Calculated properties

Rb3Cu3Br5Cl3 in Pmmm, no spin / r²SCAN+rVV10 / ρ_calc 4.18 g/cm^3 / cohesive energy (E_coh) 3.08 eV per atom / DOS(EF) 0.287 per eV per atom
La2C in R-3m / r²SCAN+rVV10 / ρ_calc 5.80 g/cm^3 / decomposition energy ΔEd (compound minus competing phases) -35 meV/atom / cohesive energy (E_coh) 5.61 eV per atom / DOS(EF) 0.60 per eV per atom
nickel monohydride in P63/mmc / r2SCAN / cell volume per atom 6 Å³/atom
Zn2In2S5 in R3m / HSE06 / calculated bandgap energy 0.9 eV; vs observed: band gap 2.62 eV (IIIa, 300 K, direct, E perpendicular to c, reflection)
Hg2VF6 in Imma / r²SCAN+U / ΔHf -2.2 eV per atom
NiTi3N4 in Pm-3m / r2SCAN / cell volume per atom 9 Å³/atom
Rb3CaAsI2 in R3m / r2SCAN / ρ_calc 3.34 g/cm^3 / decomposition energy ΔEd (compound minus competing phases) 115 meV/atom / cohesive energy (E_coh) 2.71 eV per atom
phosphorus(V) chloride in P63/mmc / r²SCAN+D4 / lattice energy 54.6 kJ/mol
cerium dialuminide in Fd-3m / PBE / G 50 GPa / elastic modulus 121 GPa
LiLa2TaO6 in I4/m / r2SCAN / cell volume per atom 13 Å³/atom
PtCuAl in Pnma / r2SCAN / calculated bandgap energy 0.0 eV
Cs2Cu2HfTe4 in P42/mcm / PBE / magnetization M 0.0 Bohr magnetons per atom